Formula; System; Method; Remark; in-plane infrared intensity I_x + I_y per cell [km/mol]
clean, 2×1-reconstructed (001) face of silicon; band of the symmetric B-H stretch of BH2 bonded to two Ge (one mode per cell) at the reacting site after the step BH3(g) → BH2* + H* (at the two atoms of one dimer (bare Ge and bare Ge)), 2.4 nm² cell; PBEsol; "not checked against measurements; the product may have lower forms; rough, from few k-points"; 0.2